When Cu_Pd (site 1 of 2) in TiAl3-type Pd3In (1 in 24) is calculated with r2SCAN+rVV10, the D(E) averaged from about 0.4 eV below to about 0.4 eV above EF is 0.414 states/eV per atom.
We ran DFT-LDA on Ge1 Ni1 Ti1 [P-62m] and found that its D(E) averaged from about 0.4 eV below to about 0.4 eV above EF is 0.734 states/eV per atom.
We ran HSE06 hybrid DFT on Ag1 Cu4 Pd1 Sn2 [Pm] and found that its D(E) averaged from about 0.4 eV below to about 0.4 eV above EF is 0.250 states/eV per atom.
When Pt5 Se9 Te1 [P1] is calculated with rVV10, the D(E) averaged from about 0.4 eV below to about 0.4 eV above EF is 0.322 states/eV per atom.
We ran r2SCAN+rVV10 on Ni_Al (q = 0) in Al1 Ni1 Rh2 [P4/mmm] (32-atom cell) and found that its D(E) averaged from about 0.4 eV below to about 0.4 eV above EF is 0.781 states/eV per atom, its spin polarization P close to the Fermi level is -26.58 %, its total spin moment ms of the cell is 15.95 μ_B and its highest spin moment of any atom is 1.053 μ_B.
We ran DFT (PBEsol) on Hf_Zr in Mo4 Y1 Zr1 [F-43m] (1 in 4) and found that its D(E) averaged from about 0.4 eV below to about 0.4 eV above EF is 0.869 states/eV per atom.
We ran r2SCAN meta-GGA on Sc4Ni6SiGe [P-3m1] and found that its D(E) averaged from about 0.4 eV below to about 0.4 eV above EF is 0.562 states/eV per atom and its enthalpy of mixing ΔH_mix from the P63/mmc end members Sc2Ni3Si and Sc2Ni3Ge is -1.207 meV per atom.
When Hf_Zr in Mg2 Pt3 Zr1 [P4/mmm] (1 in 4) is calculated with r2SCAN meta-GGA, the D(E) averaged from about 0.4 eV below to about 0.4 eV above EF is 0.487 states/eV per atom.
When Ni_Fe in Fe1 Pt2 Sn4 [P-1] (1 in 4) is calculated with HSE06 hybrid DFT, the D(E) averaged from about 0.4 eV below to about 0.4 eV above EF is 0.268 states/eV per atom, the spin polarization P close to the Fermi level is 3.00 %, the total spin moment ms of the cell is 2.758 μ_B and the highest spin moment of any atom is 3.197 μ_B.
When Zn_Ga in Cr1 Ga1 Pt6 [P4/mmm] (1 in 4) is calculated with DFT (PBEsol), the D(E) averaged from about 0.4 eV below to about 0.4 eV above EF is 0.920 states/eV per atom, the spin polarization P close to the Fermi level is 43.35 %, the total spin moment ms of the cell is 9.205 μ_B and the highest spin moment of any atom is 2.512 μ_B.
We ran r2SCAN meta-GGA on As substituting for Te (next to 3 Hf) in a sheet of Hf3SnSe6Te2 (1 in 6) and found that its D(E) averaged from about 0.4 eV below to about 0.4 eV above EF is 0.178 states/eV per atom.
We ran HSE06 hybrid DFT on Ge2 Ir1 Ni2 Ti1 [P4mm] and found that its D(E) averaged from about 0.4 eV below to about 0.4 eV above EF is 0.603 states/eV per atom.